First-principles data

Fe3Ge2 (R-3m) by vdW-DF-cx => mean density of states in a window of roughly ±0.2 eV centred on EF 0.663 states/eV per atom, near-EF spin polarization -53.89 %, largest single-site spin moment (m_max) 1.704 μB
GdAgSi (P-62m), (10-10) facet, slab thickness = 18.1 Å by r²SCAN => mean density of states in a window of roughly ±0.2 eV centred on EF 0.222 states/eV per atom, near-EF spin polarization 38.28 %, largest single-site spin moment (m_max) 7.115 μB
TiAgIn (C2/m), (100) facet, slab thickness = 7.1 Å by HSE12 => mean density of states in a window of roughly ±0.2 eV centred on EF 0.268 states/eV per atom, largest single-site spin moment (m_max) 0.934 μB
HfTi4C2N3 (C2/m) by TM => mean density of states in a window of roughly ±0.2 eV centred on EF 0.327 states/eV per atom
Ti2RuSi2 (P4/mbm), (100) facet, slab thickness = 12.3 Å by r2SCAN+rVV10 => mean density of states in a window of roughly ±0.2 eV centred on EF 0.637 states/eV per atom
Fe4Co3Pd (I4/mmm), (100) facet, slab thickness = 7.7 Å by GGA-PBEsol => mean density of states in a window of roughly ±0.2 eV centred on EF 1.014 states/eV per atom, near-EF spin polarization -66.21 %
Ni3GaTe2 (P63/mmc), 2D form, 2-layer stack by LDA => mean density of states in a window of roughly ±0.2 eV centred on EF 0.636 states/eV per atom
palladium monotelluride (PdTe), (11-20) surface slab, thickness t ≈ 10 Å by r2SCAN+rVV10 => mean density of states in a window of roughly ±0.2 eV centred on EF 0.559 states/eV per atom
ordered TiGe0.5Si1.5 (Pmm2) by GGA-PBEsol => mean density of states in a window of roughly ±0.2 eV centred on EF 0.476 states/eV per atom
Fe2CoNi3 (Cmmm), (010) facet, slab thickness = 20.9 Å by r²SCAN => mean density of states in a window of roughly ±0.2 eV centred on EF 0.627 states/eV per atom, near-EF spin polarization -53.50 %, largest single-site spin moment (m_max) 3.257 μB
LaYP2 (R-3m) by HSE => mean density of states in a window of roughly ±0.2 eV centred on EF 0.034 states/eV per atom
MnNi3 (P63/mmc), (0001) facet, slab thickness = 8.1 Å by HISS => mean density of states in a window of roughly ±0.2 eV centred on EF 0.275 states/eV per atom, near-EF spin polarization -16.00 %, largest single-site spin moment (m_max) 4.353 μB